Hf3AlN (space group Cmcm) by r²SCAN -> formation energy -1.09 eV atom⁻¹
Al2SnGeO6 (space group R3, no. 146) by PBE0@PBE -> computed electronic band gap 3.18 eV
Ga4In4As7P (space group Pm, no. 6) by PET-OMAD-S+D3(BJ) (machine-learned potential) -> longitudinal sound speed in the polycrystalline material 4.335 km/s, transverse acoustic velocity vT in polycrystalline form 2.327 km/s, θD^el 267.5 K
4H-carborundum, neutral carbon vacancy (site 1 of 2), supercell of 32 atoms, under carbon-rich conditions by PBE -> defect formation enthalpy ΔHf 4.16 eV
ScLa3Ge3 (space group P-6m2, no. 187), scandium-site zirconium, 1 of 4 replaced by PET-OMat-S (machine-learned potential) -> ΔE_sub 0.64 eV
hcp Ag (space group P63/mmc), (0001) surface, 9.6 Å film by WC -> computed electronic band gap 0.00 eV [observed: bulk Ag (phase not stated): band gap 0 eV (a metal, no gap)]
PdSeS(100) slab (space group Pca2_1, no. 29), t_film = 11.4 Å by PBE -> vacuum work function 5.07 eV
MoSeTe (space group P-6m2, no. 187), neutral molybdenum vacancy (next to 6 Te), 24-atom supercell, elemental reference states by SevenNet-0 (machine-learned potential) (remark: doubtful: it includes the strain energy of another functional's geometry) -> defect formation enthalpy ΔHf 1.73 eV
Cd3S2Se(100) slab (space group Imm2, no. 44), t_film = 8.4 Å by HSE06 -> valence band maximum below the vacuum level 6.51 eV
BaSrF4 (space group P4/nmm), (100) surface, 4.2 Å film by HSE06@PBE -> valence band maximum below the vacuum level 8.64 eV
CoFe(11-20) slab (space group P-6m2, no. 187), t_film = 6.1 Å by PBEsol (remark: doubtful) -> surface energy per unit area 3.80 J m⁻²
RuPt (space group Pmn21), (100) surface, 5.4 Å film by r²SCAN -> vacuum work function 4.96 eV
SnMgSSe(11-20) slab (space group R3m, no. 160), t_film = 3.9 Å by PBE (remark: doubtful: it includes the strain energy of another functional's geometry) -> surface energy per unit area 0.12 J m⁻²
SnTaSe4 (space group P2/m, no. 10), 2D slab, 2-layer slab by r²SCAN+rVV10 -> electronic density of states near the Fermi level (within about 0.2 eV) 0.393 states/eV per atom
HfZr2TiS6O2 (space group C2) by WC -> hole effective mass mh* harmonically averaged over directions 0.676 m₀
sodium iron trifluoride (space group Cmcm, no. 63) by PBE -> net magnetic moment μ 0.80 μB per atom
BiSbSeTe2 (space group R3m, no. 160) by PET-OMAD-S+D3(BJ) (machine-learned potential) -> C44 36.62 GPa, ν (Hill average) 0.297
In2PAs (space group R3m, no. 160), neutral indium vacancy (next to 1 As and 3 P), 28-atom simulation cell by LDA (remark: doubtful: the moment doesn't fit the electron count, so bands are partly filled on this k-mesh) -> total spin moment per cell 1.619 μB, maximum local spin moment 0.274 μB
LiNa2F3(10-10) slab (space group P-3m1, no. 164), t_film = 8.2 Å by WC -> CBM depth below vacuum 1.09 eV
InAlO3 (space group R3) by r²SCAN -> conduction-band effective mass 0.31 m₀
Pb4SSe3(110) slab (space group P4/mmm, no. 123), t_film = 9.1 Å by r²SCAN+rVV10 -> valence band maximum below the vacuum level 4.49 eV
SnCs2Se3 (space group C2/m, no. 12), cesium-site strontium (7-fold site), doped with 25% strontium by LDA (remark: doubtful) -> total spin moment per cell 0.231 μB, maximum local spin moment 0.035 μB
Os2Zr(10-10) slab (space group P6_3/mmc, no. 194), t_film = 9.0 Å by r²SCAN -> average distance from each atom to its closest neighbor 2.632 Å, vertical distance between the film's topmost and bottommost nuclei 7.590 Å, separation of the closest pair of atoms 2.396 Å
LiNaH4N2 (space group Fdd2, no. 43) by r²SCAN (remark: doubtful: it includes the strain energy of another functional's geometry) -> formation energy -0.46 eV atom⁻¹